| Compound | Theory | Theoretical lower sheet's gap [eV] | Theoretical upper sheet's gap [eV] |
|---|---|---|---|
| bilayer with PtSe2 on top of ZrS2 | HSE06 with r²SCAN's spin-orbit shift | 1.98 | 1.74 |
| bilayer with GaS on top of MoSe2 | HSE06 with r²SCAN's spin-orbit shift | 1.79 | 3.30 |
| bilayer with Mo0.5W0.5Te2 on top of PtSSe | HSE06 with r²SCAN's spin-orbit shift | 2.11 | 1.29 |
| bilayer with MoTeSe on top of PtSSe | HSE06 with r²SCAN's spin-orbit shift | 2.11 | 1.59 |